Computed values

Within r2SCAN-D4//ωB97X-D3(BJ), electron-impact ion-pair formation from gas-phase MoOClI giving MoClI⁺ and O⁻ (remark: not checked against measurements) is found to have a thermochemical reaction threshold ΔE(0 K) of 13.48 eV.
the gas-phase electron-impact dissociative ionization Pt(CO)<sub>2</sub> + e⁻ → CO⁺ + Pt(CO) + 2e⁻ was studied in ωB97M-V//ωB97X-D3(BJ) (remark: not checked against measurements), where its thermochemical reaction threshold ΔE(0 K) equals 16.19 eV.
Within ωB97M-V//ωB97X-D3(BJ), the gas-phase dissociative electron attachment e⁻ + AuBr → Au⁻ + Br (remark: not checked against measurements; unsure, as CCSD(T) disagrees; includes a large, rough spin-orbit shift) is found to have a thermochemical reaction threshold ΔE(0 K) of 0.68 eV.
Ni(C<sub>2</sub>H<sub>4</sub>)(CO)⁻ formation through loss of neutral CO in DEA to gaseous Ni(C<sub>2</sub>H<sub>4</sub>)(CO)<sub>2</sub> was studied in PBE0-D3(BJ)//ωB97X-D3(BJ) (remark: not checked against measurements; the double hybrid and the other functionals disagree), where its thermochemical reaction threshold ΔE(0 K) equals 1.19 eV.
Within B2GP-PLYP-D3(BJ)//ωB97X-D3(BJ), the gas-phase dissociative ionization e⁻ + Ir(C4H6) → Ir⁺ + 1,3-C4H6 + 2 e⁻ (ligand: butadiene) (remark: not checked against measurements; includes a large, rough spin-orbit shift; a ground state's spin is unsure) is found to have a thermochemical reaction threshold ΔE(0 K) of 11.18 eV.
Within B2GP-PLYP-D3(BJ)//ωB97X-D3(BJ), the gas-phase dissociative electron attachment e⁻ + AlH2(OEt) → AlH2⁻ + OEt (remark: not checked against measurements; a structure keeps a stray imaginary mode) is found to have a thermochemical reaction threshold ΔE(0 K) of 4.03 eV.
the gas-phase dissociative electron attachment e⁻ + Ti(NEtMe) → Ti⁻ + NEtMe was studied in r2SCAN-D4//ωB97X-D3(BJ) (remark: not checked against measurements; a ground state's spin is unsure), where its thermochemical reaction threshold ΔE(0 K) equals 2.63 eV.
the gas-phase dissociative ionization e⁻ + MoO(OMe)2 → MoO(OMe)⁺ + OCH3 + 2 e⁻ was studied in ωB97M-V//ωB97X-D3(BJ) (remark: not checked against measurements; a ground state's spin is unsure), where its thermochemical reaction threshold ΔE(0 K) equals 11.49 eV.